DFT results

Sr₂TeH₂ in I4/mmm, (1 0 0) surface plane, 8.2 Å film
functional: optB88-vdW
ionization energy: 2.19 eV

InGa2AlP4 in I-4, Zn substituting for Al, 1 in 5
functional: vdW-DF-C09
remark: doubtful: it includes the strain energy of another functional's geometry
substitutional energy: 1.53 eV

HfZrSe₃Te in C2/m, neutral V(Se) (next to 2 Hf and 1 Zr), 36-atom cell
functional: r²SCAN+D3(BJ)
remark: doubtful: the moment doesn't fit the electron count, so bands are partly filled on this k-mesh
net spin magnetization integrated over the cell: 0.508 μ_B
highest spin magnetic moment among all atomic sites: 0.056 μ_B

BaInO3 in Pm-3m
functional: DFT-PBEsol
DOS near EF (about ±0.4 eV): 0.881 states/eV per atom

Lu3Sc3Al2N in Fmm2
functional: PET-OMAD-S (machine-learned potential)
mean atomic volume: 20.3 Å³ per atom

Mg₄Cd₆SeS₃Te₆ in C2
functional: DFT-PBEsol
hole effective mass (harmonic mean over directions): 0.311 m₀
ΔE_mix vs. I-4m2 Mg₂Cd₃Se₂Te₃ and I-4m2 Mg₂Cd₃S₂Te₃: 0.458 meV/atom

Cu7P in Fm-3m, neutral P-on-Cu antisite (next to 12 Cu), 32-atom cell, P-rich
functional: PET-OMat-S (machine-learned potential)
formation enthalpy: -0.16 eV

BaSrZn₂Sn₂ in P-3m1, neutral V(Sn), 24-atom cell, from the pure elements
functional: DFT-r2SCAN
formation enthalpy: 2.53 eV

LuAlB₂O₆ in R-3, Sn(Al), 1 in 4
functional: DFT-r2SCAN
net spin magnetization integrated over the cell: 1 μ_B
highest spin magnetic moment among all atomic sites: 0.274 μ_B

Ti4RhAg, (110) film, about 8 Å thick, with Ir for the outermost Rh
functional: DFT-PBEsol
DOS near EF (about ±0.2 eV): 1.054 states/eV per atom
spin polarization near the Fermi level: 15.94 %
highest spin magnetic moment among all atomic sites: 0.816 μ_B

ordered Ba₀.₅Sr₀.₅Al₂ in F-43m
functional: DFT-HSE06
DOS near EF (about ±0.4 eV): 0.431 states/eV per atom

Nb₂MoWSe₈ in Pm
functional: rev-vdW-DF2
heat of formation: -0.74 eV/atom

YIrPtSi₂ in P4/nmm, neutral V(Si) (5-fold site), 40-atom cell, from the pure elements
functional: DFT-PBEsol
formation enthalpy: 4.14 eV

ordered Hf₁.₅Zr₀.₅Rh in P4mm, Nb(Zr), 1 in 4
functional: PET-OMat-S (machine-learned potential)
substitutional energy: 0.43 eV

ordered Rb₀.₅Li₀.₅Br in P4/nmm, Te(Br) (6-fold site), 1 in 16
functional: DFT-PBEsol
remark: doubtful: the cell's symmetry or starting geometry may have kept it from a lower structure
substitutional energy: 3.35 eV

SrAg₂Te₂ in C2/c, (0 0 1) surface plane, 10.1 Å film
functional: HISS
computed band-gap energy: 2.64 eV